formula & space group & case & method & remark & isotropic hyperfine coupling constant of ¹⁷⁷Hf [MHz] & ¹⁷⁷Hf dipolar HFC A_dip (A∥ = A_iso + 2A_dip) [MHz] \\
\hline
HfO2 & Pca2_1 & O interstitial neighboring an O interstitial, charge -1, spin 1/2, about C1 symmetry, nucleus: Hf with 8 O at 2.03 to 2.29 Å, 4.29 Å from the atom with the most spin & r2SCAN on HSE06 geometries & this charge is never the stable one; the electron may be partly the host's own; the isotropic part lacks core polarization & 7.44 & 3.75 \\